DFT results

LuCl(OH)2 bilayer by r2SCAN+rVV10 -> interlayer separation energy 0.780 J/m², k_s 45.7 GPa/nm, spacing between the closest atomic planes of the two layers 0.936 Å